{"compound": "GePt₆Si₂", "space_group": "P6̄2m, No. 189", "system": "under biaxial strain of +2% in the (0001) plane, other dimensions fixed", "method": "PET-OMat-S (machine-learned potential)", "elastic strain energy [meV per atom]": 13.13, "avg. in-plane stress (+ = tension) [GPa]": 6.921}
{"compound": "SrBeTiPb2", "space_group": "P4/nmm", "method": "DFT (PBE)", "remark": "doubtful", "cell length c [Å]": 11.60, "minimum first-shell coordination distance d_min of Pb [Å]": 2.572}
{"compound": "AlGa₂InO₈Zn₂", "space_group": "Pm, No. 6", "system": "[100] axis strained uniaxially by -1%", "method": "DFT (PBEsol)", "conduction-band effective mass [m_0]": 0.22}
{"compound": "As₂K₂Ti", "space_group": "Ibam, No. 72", "method": "DFT (PBE)", "remark": "without LO-TO splitting", "highest optical phonon frequency at Γ [cm^-1]": 360}